Simulation summary

r2SCAN+rVV10 with HSE06 band edges gives a R-3c AlF3(0001)/P21 Te2O5(001) heterostructure, coincidence cell 3 a valence-band offset (film minus the substrate) of -2.88 eV and a conduction-band offset (film minus the substrate) of 4.53 eV. r2SCAN+rVV10 with HSE06 band edges predicts that F-43m CdS(110) on Pbam PbZrO3(100), fit 2 has a valence-band offset (film minus the substrate) of -0.440 eV and a conduction-band offset (film minus the substrate) of -1.86 eV. r2SCAN+rVV10 with HSE06 band edges predicts that a Fm-3m CaF2(111)/F-43m ZnS(111)A heterostructure, coincidence cell 2 has a valence-band offset (film minus the substrate) of -4.58 eV and a conduction-band offset (film minus the substrate) of 1.51 eV. r2SCAN+rVV10 with HSE06 band edges predicts that a P-3m1 La2O3(01-11)/P-3m1 Ge2As2Te5(0001) heterostructure, coincidence cell 2 has a valence-band offset (film minus the substrate) of -1.65 eV and a conduction-band offset (film minus the substrate) of 3.18 eV. r2SCAN+rVV10 with HSE06 band edges predicts that a R-3 MgPSe3(0001)/R3m InGaZnO4(11-20) heterostructure has a valence-band offset (film minus the substrate) of 0.167 eV and a conduction-band offset (film minus the substrate) of 0.182 eV. r2SCAN+rVV10 with HSE06 band edges gives a P4/nmm NdOBr(001)/Pnma CsPbBr3(010) heterostructure (remark: 4f levels left out) a valence-band offset (film minus the substrate) of -2.05 eV and a conduction-band offset (film minus the substrate) of 1.78 eV. r2SCAN+rVV10 with HSE06 band edges gives a P42/mnm MgF2(100)/P212121 GeF2(011) heterostructure a valence-band offset (film minus the substrate) of -3.95 eV and a conduction-band offset (film minus the substrate) of 0.536 eV. r2SCAN+rVV10 with HSE06 band edges gives a Pmn21 AgCd2GaS4(100)/P42/m PdS(100) heterostructure a valence-band offset (film minus the substrate) of -0.0545 eV and a conduction-band offset (film minus the substrate) of 1.29 eV. r2SCAN+rVV10 with HSE06 band edges predicts that a R-3c AlF3(10-14)/Fm-3m CaF2(110) heterostructure has a valence-band offset (film minus the substrate) of -1.19 eV and a conduction-band offset (film minus the substrate) of 0.0643 eV. r2SCAN+rVV10 with HSE06 band edges predicts that a Fm-3m LiF(100)/P21/c Ca3WO6(001) heterostructure has a valence-band offset (film minus the substrate) of -2.81 eV and a conduction-band offset (film minus the substrate) of 4.42 eV. r2SCAN+rVV10 with HSE06 band edges gives a Fm-3m Li2Te(110)/F-43m Li2AgSb(110) heterostructure a valence-band offset (film minus the substrate) of -2.37 eV and a conduction-band offset (film minus the substrate) of -0.111 eV. r2SCAN+rVV10 with HSE06 band edges gives a P63mc BeO(10-10)/Pmc21 AlInN2(110) [wurtzite (10-10)] heterostructure a valence-band offset (film minus the substrate) of -2.72 eV and a conduction-band offset (film minus the substrate) of 4.36 eV. r2SCAN+rVV10 with HSE06 band edges gives P-3m1 La2O3(0001) on P63/mmc InGaO3(10-10), fit 2 a valence-band offset (film minus the substrate) of 0.122 eV and a conduction-band offset (film minus the substrate) of 2.10 eV. r2SCAN+rVV10 with HSE06 band edges gives an I-42d ZnGeAs2(110)/P-4m2 Si3Ge(112) [diamond structure (110)] heterostructure a valence-band offset (film minus the substrate) of -0.0102 eV and a conduction-band offset (film minus the substrate) of 0.186 eV. r2SCAN+rVV10 with HSE06 band edges gives a Fm-3m NaBr(110)/P63/m Ba4Ta2O9(10-10) heterostructure a valence-band offset (film minus the substrate) of -0.499 eV and a conduction-band offset (film minus the substrate) of -0.762 eV. r2SCAN+rVV10 with HSE06 band edges gives a Fm-3m NdN(100)/Fm-3m LaN(100) heterostructure (remark: 4f levels left out) a valence-band offset (film minus the substrate) of -0.153 eV and a conduction-band offset (film minus the substrate) of -0.300 eV.